Calculated properties

r2SCAN meta-GGA gives an O atom (of a hydroxyl; neighbours In at 2.23 Å (which has 5 O), In at 2.31 Å (5 O), In at 2.38 Å (5 O); H at 0.980 Å; 0.98 Å from the defect) at interstitial H (charge +1; as a hydroxyl; nearest metals In at 2.6 Å, In at 2.7 Å, In at 2.8 Å, In at 2.9 Å and In at 2.9 Å) in amorphous In2O3 (remark: not checked against measurements; a learned potential made the glass; without the cell's charged background, about 0.2 eV higher per unit of positive charge; with the core hole its sign may differ) an initial-state O 1s binding energy relative to the average for oxygen in the defect-free film of 0.83 eV and an O 1s BE shift (initial state only, same atom, defective minus pristine) of 1.46 eV.
HSE06 hybrid DFT predicts that a germanium–oxygen defect pair (GeC–OC) in diamond (C) (charge -1, spin 1/2, about C1 symmetry, nucleus: O with 1 C at 1.31 Å and 1 Ge at 1.71 Å, part of the defect, 1.88 Å from the atom with the most spin) (remark: the sign means little, as η is near 1) has a ¹⁷O quadrupole coupling constant of -9.15 MHz and an asymmetry parameter of the electric-field-gradient (EFG) tensor of 0.98.
DD-r²SCAN + one-dimensional multiphonon theory with HSE06 coupling predicts that Si on Hf's site next to W on Hf's site in monoclinic HfO2 [P21/c] (net spin 2 μB at charge 0 and 1 μB at charge -1, in a metastable form at charge -1) (remark: from an extrapolated curve; near or past the s-wave limit, so it only shows fast capture; such values missed their lab check badly, and real capture can be far faster) has a σn (direct multiphonon, 300 K, q = 0) of 1.3e-13 cm².
r²SCAN+rVV10 gives the reaction H2(g) + C2H5* → H* + C2H6(g) (exchange with a surface group; the molecule's H atom bonds to the surface group's C atom, and the rest of the molecule stays on the surface) at a surface Ga atom on otherwise clean GaN(10-10) (a neighbouring N bears H, 1.32 nm² cell) (remark: not checked against measurements) an activation barrier from the adsorbed state of 1.15 eV, a TS energy vs. separated reactants of 0.99 eV, a reverse reaction barrier relative to the adsorbed product state of 1.01 eV and an overall barrier height, largest energy difference between any state and a later, higher one, counting desorption of 1.15 eV.
ωB97M-V/SMD//B3LYP-D4 predicts that the aqueous oxidation of the Ge-Si bond of Ge(SiH3)(OH)F-SiH3 (a cluster model of SiGe) by H2O2 (3 further explicit waters, etchant at 1 mol/L, multistep oxidation) (remark: this method missed its lab check; rough, as its top isn't a saddle; ωB97M-V's barriers for Ge and SiGe are far above those from measured etch rates) has a Gibbs energy of activation at 25 °C taken as the largest increase from the reactants or any preceding minimum of 73.9 kJ/mol, a log10 of the Eyring rate constant per bond (s⁻¹) at 25 °C and 1 M etchant of -0.2 and a log10 of the bimolecular Eyring rate constant per bond (L mol⁻¹ s⁻¹, 25 °C, dilute limit) of -0.2.
HSE06 on r²SCAN geometries gives an O atom (bonded to 2 Ga and 1 Zn; 2.83 Å from the defect) at interstitial H (charge -1; as H on metal; nearest metals Zn at 1.6 Å, Zn at 1.9 Å, Ga at 2.5 Å, Zn at 2.6 Å and Ga at 3.0 Å) in non-crystalline In–Ga–Zn oxide with [In]:[Ga]:[Zn] = 1:1:2 (remark: such values missed their lab check; a learned potential made the glass; usually not the lowest form at this charge) an electric quadrupole coupling constant C_Q of the O-17 nucleus of 4.22 MHz.
HISS gives a Ge-centred dangling bond with Si₂Ge back-bonds near the SiO2/Si0.5Ge0.5(001) interface with Si0.5Ge0.5 at its own relaxed lattice constant (1.4 Å into the Si0.5Ge0.5 from interface 1, total charge 0, reaction: Ge-F + H2O → Ge-OH + HF) (remark: one path at one site in one model; not checked against measurements) a forward energy barrier of 1.13 eV, a reverse reaction barrier of 0.96 eV and a reaction energy ΔEr (EFS − EIS) of 0.17 eV.
HSE06 hybrid DFT predicts that substitutional manganese on the silicon site (MnSi) in zinc-blende SiGe (an ordered alloy, charge -1, spin 2, about Cs symmetry, nucleus: Ge with 3 Si at 2.36 to 2.40 Å and 1 Mn at 2.47 Å, 2.47 Å from the atom with the most spin, mean of 2 alike) (remark: may be spin-contaminated; the isotropic part lacks core polarization) has an isotropic component of the germanium-73 hyperfine tensor of 8.41 MHz and a ⁷³Ge dipolar hyperfine constant T (A∥ = a_iso + 2T) of 0.87 MHz.
r²SCAN molecular dynamics predicts that one impact of a neutral 25 eV Ar atom on Si(100)-(2×1)-Cl (one per dimer atom) with 3.4 F per nm² in place of Cl (0° incidence, line of flight 1.55 Å from F located 1.5 Å above the top and 1.89 Å from Si located at the top, surface temperature 0 K, depths relative to the host's highest atom, below positive) (remark: one trajectory, not a mean) has a projectile depth d(t = 482.5 fs) of -4.27 angstrom.
rev-vdW-DF2 with spin-orbit coupling predicts that a 6-layer stack of BN in Ab Bc Ca Ab Ca Bc stacking (stacking listed bottom to top, anions in uppercase) (remark: not checked against measurements) has a VBM energy at K with the top-side vacuum level set to zero of -5.897 eV, a VBM weight on layer 1 from the bottom of 100 %, a VBM weight on layer 2 from the bottom of 0.00 %, a VBM weight on layer 3 from the bottom of 0.00 %, a VBM weight on layer 4 from the bottom of 0.00 % and a VBM weight on layer 5 from the bottom of 0.00 %.
G0W0@ωB97X-D3(BJ)//ωB97X-D3(BJ) gives gaseous GeEt3 (name: triethylgermanium) (remark: not checked against measurements) an EB of occupied level 1 (numbered from the HOMO, degenerate levels grouped) of 7.3 eV, an EB of occupied level 2 (numbered from the HOMO, degenerate levels grouped) of 9.7 eV, an EB of occupied level 3 (numbered from the HOMO, degenerate levels grouped) of 10.0 eV, an EB of occupied level 4 (numbered from the HOMO, degenerate levels grouped) of 12.3 eV, an EB of occupied level 5 (numbered from the HOMO, degenerate levels grouped) of 12.6 eV and an EB of occupied level 6 (numbered from the HOMO, degenerate levels grouped) of 12.8 eV.
r2SCAN meta-GGA predicts that substitutional manganese on the strontium site (MnSr) in Aurivillius-phase SrBi2Ta2O9 [Cmc21] has an unpaired electron count at charge +4 of 1, an unpaired electron count at charge +3 of 2, an unpaired electron count at charge +2 of 3, an unpaired electron count at charge +1 of 4, an unpaired electron count at charge 0 of 5 and a m_loc(Mn), q = +4, PAW-sphere projection of 1.98 μB.
r²SCAN on r²SCAN+rVV10 geometries gives one H2O molecule in a-ZrSiO4 (remark: not checked against measurements; a learned potential made the glass; for the intact gas, which may also react with the glass; in some cells one of the path's saddles is unconfirmed, so the barrier may be too low, or a lower path may be missing) a gas permeation barrier, taken as the maximum insertion energy along the easiest path through the glass with respect to the free gas (median of 5 supercells) of 0.74 eV and a migration barrier from the lowest-energy site to the highest saddle point on the most favorable path through the glass, median across 5 simulation cells of 1.64 eV.
harmonic transition-state theory on r²SCAN+rVV10//rev-vdW-DF2 gives the AlH(CH3)2* → AlH(CH3)* + CH3* step on a mixed Al/Rh-terminated RhAl(110) slab carrying 5.9 co-adsorbed Cl per nm² (supercell area of 1.01 nm²) (remark: the same calculation in rev-vdW-DF2 missed its lab check on clean surfaces' barriers; a bond is so stretched that an adsorbate may be little more than its pieces; the layer rearranges into a higher form than its reference, and a lower one may exist; it may split as it lands; no saddle, and the path may rise further) a log10 kf(200 °C) in s⁻¹ of 8.2, a log10 kf(300 °C) in s⁻¹ of 9.0 and a log10 kf(400 °C) in s⁻¹ of 9.5.
HSE06 hybrid DFT gives an O vacancy plus F close to the interface between Al2O3 and the (0001) face of GaN (1.1 Å deep in a-Al2O3 on Ga-face GaN (0001), interface 1) (remark: one site in one model; one charge is only metastable; includes a wider rearrangement of the stack; its depth differs with its charge; this method missed its lab check) a +1/-1 CTL relative to the GaN VBM of 3.34 eV.
RPBE on r²SCAN geometries gives substitutional aluminum on the nitrogen site (AlN) in TaN [P-62m] (remark: not checked against measurements; may not be converged with the cell's size) a heat of solution of aluminum (references: bulk Al, N2) of 7.99 eV.
rev-vdW-DF2 predicts that AlH(CH3)2 adsorbed on Al-terminated RuAl(100) precovered with 13.0 F per nm² (1.07 nm² cell) (remark: the surface itself rearranges) has a total net Bader charge summed over the adsorbate atoms of 0.14 e, an adsorbate-induced work function change of -0.66 eV and a highest unscaled harmonic adsorbate frequency ω_max of 3056 cm-1.
r²SCAN+rVV10//rev-vdW-DF2 gives surface decomposition of AlH2I* to AlHI* + H* on the Al termination of Ni2Al3(10-11) (remark: the same calculation in rev-vdW-DF2 missed its lab check) an activation barrier relative to the adsorbed reactant of 0.44 eV and an Ea,app (from the gas-phase reactant) of -2.23 eV.
r²SCAN on HSE06 geometries predicts that substitutional osmium on the zinc site (OsZn) in zincite (ZnO) (charge +3, spin 1/2, about Cs symmetry, nucleus: O with 1 Os at 1.79 Å and 2 Zn at 2.16 Å, 1.79 Å from the atom with the most spin) has a ¹⁷O quadrupole coupling constant of 4.22 MHz and an integrated spin magnetization in the atom's Voronoi volume of 0.142 electrons.
harmonic transition-state theory on r²SCAN+rVV10//rev-vdW-DF2 gives the reaction HfCpCl3* → HfCl3* + (Cp)* on Hf/N-terminated HfN(100) (remark: the same calculation in rev-vdW-DF2 missed its lab check on barriers; DFT didn't follow the whole path) a log10 kf(200 °C) in s⁻¹ of 4.8, a log10 kf(300 °C) in s⁻¹ of 6.3, a log10 kf(400 °C) in s⁻¹ of 7.3, a log10(k_rev/s⁻¹) at 300 °C, per site at unit coverages of 7.4 and a log10 of the reactive uptake coefficient per gas-surface collision at T = 300 °C of 0.0.
rev-vdW-DF2 gives N at a subsurface interstitial site of the C54-phase TiSi2(131) surface terminated by both Si and Ti (axes a < b < c, the most weakly bound atom of an adsorbed layer of 9.5 N atoms/nm² (7 per cell), with the others left on the surface, most stable site 2.15 to 4.3 Å deep) (remark: this method missed its lab check on pure metals; the layer reconstructs the surface, and other reconstructions may be lower) an energy with respect to surface-adsorbed N of 1.43 eV.
r2SCAN meta-GGA gives ZrO2:Sc (Pca2₁, 12.5% cation-site substitution, 3.12% of O sites vacant for charge balance) (biaxially strained (0%) (111) film, single Zr28Sc4O62 SQS, coherent polarization reversal by exchange of the polar and nonpolar spacer layers) (remark: not checked against measurements; the polar phase is strongly distorted) a polarization switching barrier of 27.8 meV per formula unit, an energy of the polarization-reversed state with respect to the starting state, for a fixed dopant arrangement of 26.4 meV per formula unit and a half the switched polarization along c of 37.1 μC/cm².
r²SCAN molecular dynamics predicts that one impact of a neutral 50 eV Ar atom on F/SiO2(101) (α-cristobalite, F coverage 4.9 nm⁻²) (normal incidence aimed 0.67 Å from F and 1.21 Å from Si, these being 0.9 Å above and 0.6 Å below the top respectively, slab at 0 K) (remark: one trajectory, not a mean) has an Ar projectile depth at deepest penetration (from the topmost host atom, positive downward) of 0.07 angstrom, a shortest distance reached between the projectile and any fluorine atom of 1.40 angstrom, a shortest distance reached between the projectile and any oxygen atom of 1.91 angstrom, a shortest distance reached between the projectile and any silicon atom of 1.68 angstrom, a maximum recoil energy of any Si target atom of 12.51 eV and a maximum recoil energy of any O target atom of 5.66 eV.
HISS predicts that H interstitial near the polar-face interfaces of SiO2 on 4H-SiC, model 3 (4.7 Å into the 4H-SiC from interface 2, the C face, (000-1), of 4H-SiC against SiO2, bonded to 1 C at charge +1, bonded to 3 Si at charge -1) (remark: one site in one model; the same calculation in HSE06 missed its lab check) has a spacing of the (q/q−1) and (q+1/q) charge transition levels, U_eff = ε(q/q−1) − ε(q+1/q), at q = 0 of -1.16 eV.
optB86b-vdW on r²SCAN geometries predicts that vacancy-assisted vanadium migration in HfB2 [P6/mmm] (Hf-site substitutional–vacancy pair, vacancy also on the Hf site) (remark: not checked against measurements; activation energies built on it missed their lab check) has a migration barrier within the (001) plane of 5.95 eV, an upper bound on the 3D migration barrier of 8.82 eV and a maximum saddle-point energy of the dopant-moving jumps, with the lowest dopant–vacancy pair as zero of 5.36 eV.
r²SCAN with semicore states predicts that an In atom (bonded to 6 O at 2.14 to 2.40 Å) in non-crystalline In-Zn oxide of metal composition In:Zn = 2:1 (defect-free, melt-quenched sample 7) (remark: such values missed their lab check, which had only other elements; a learned potential made the glass) has a ¹¹⁵In nuclear quadrupole coupling constant (C_Q) of 189 MHz.
r2SCAN meta-GGA predicts that a Ga atom (with a share of the trapped electrons; neighbours O at 1.88, 1.91 and 1.96 Å; nearest metal In at 2.65 Å; 3.05 Å from the defect) at interstitial H (charge -1; as a hydroxyl; nearest metals Ga at 2.4 Å, Zn at 2.6 Å, In at 2.8 Å, Ga at 3.0 Å and Ga at 3.1 Å) in non-crystalline In–Ga–Zn oxide with [In]:[Ga]:[Zn] = 2:3:1 (remark: not checked against measurements; a learned potential made the glass; metals trap two of the electrons, and in HSE06 such forms are almost never as stable as charge +1; includes a lasting rearrangement of the glass; without the cell's charged background, about 0.2 eV higher per unit of positive charge; with the core hole its sign may differ) has an initial-state Ga 1s binding energy relative to the average for gallium in the defect-free film of 0.16 eV and a Ga 1s BE shift (initial state only, same atom, defective minus pristine) of 0.49 eV.
HISS gives defect complex of an oxygen vacancy and an added nitrogen atom near the a-HfO2/a-InGaZn4O7 heterointerface (0.9 Å from interface 2 on the amorphous InGaZn4O7 side) (remark: one site in one model; shallow levels aren't counted; the defect moves or rebonds away from this site; includes a wider rearrangement of the stack; a more oxidized form may be more stable) a stable defect charge at EF − EV = 0, with EV that of a-InGaZn4O7 of 5 e.
r²SCAN+rVV10 on rev-vdW-DF2 geometries predicts that an ordered monolayer of the carboxylic acid C11H5F17O2 (R-COOH → RCOO* + H*, R = 1H,1H,2H,2H-perfluorodecyl, H* on a surface anion) on bare monoclinic ZrO2(001) (2.48 molecules per nm², 2 per cell) (remark: this kind of calculation missed its lab check; such changes were mostly too negative; the surface may rebuild to a lower form; includes a rearrangement of the surface) has a ΔΦ (vacuum level shift, no band bending) of -0.38 eV.
BEEF-vdW on rev-vdW-DF2 geometries predicts that an ordered monolayer of the phosphonic acid C6H6F9O3P (R-PO(OH)2 → RPO3H* + H*, R = 1H,1H,2H,2H-perfluorohexyl, H* on a surface anion) on bare rutile TiO2(110) (coverage 3.49 molecules nm⁻², 2 per surface cell) (remark: not checked against measurements; sensitive to the slab's thickness; protons moved, so the layer isn't quite the equation's product) has a reaction energy per molecule relative to the uncoated surface and gas-phase molecules (negative = favorable) of -2.09 eV.
harmonic transition-state theory on r²SCAN+rVV10//rev-vdW-DF2 predicts that MoOF4* → MoOF3* + F* on Mo(110) precovered with 7.1 CH3/nm² (supercell area of 1.12 nm²) (remark: the same calculation in rev-vdW-DF2 missed its lab check on clean surfaces' barriers; the layer rearranges into a higher form than its reference, and a lower one may exist; the barrier may be too high, as the path starts above the reactants' lowest state; may be too fast, as any rise to the separated fragments isn't counted) has a log10 kf(200 °C) in s⁻¹ of 8.5, a log10 kf(300 °C) in s⁻¹ of 9.2 and a log10 kf(400 °C) in s⁻¹ of 9.8.
HSE06 hybrid DFT gives an aluminum–beryllium defect pair (AlSi–BeSi) in 4H-SiC (4H polytype, charge 0, spin 1/2, on the hexagonal site of Si and the quasi-cubic site of Si, about Cs symmetry, nucleus: C with 1 Be at 1.74 Å, 2 Si at 1.85 Å and 1 Al at 2.08 Å, 3.05 Å from the atom with the most spin) (remark: the ground state is unsure; may be spin-contaminated; rough, as it's sensitive to the k-mesh) an A(¹³C) principal value (smallest in magnitude) of 18.0 MHz, a ¹³C hyperfine tensor eigenvalue with the second-largest absolute value of 19.8 MHz, a largest-magnitude principal value of the ¹³C hyperfine tensor of -55.6 MHz and a core-polarization contribution to the ¹³C isotropic hyperfine coupling constant of 22.0 MHz.